DFT results

| formula | space group | theory | energy of formation [eV per atom] |
|---|---|---|---|
| NaRhSe2 | R-3m | TM | -0.71 |